{"formula": "amorphous phase of In-Ga-Zn-O with 5:1:6 cation stoichiometry", "case": "O atom (bonded to 3 In at 2.03 to 2.22 Å), defect-free, quenched sample 5", "xc": "LAK on r2SCAN geometries", "remark": "such values missed their lab check; a learned potential made the glass", "¹⁷O quadrupole coupling constant (C_Q) [MHz]": 4.29}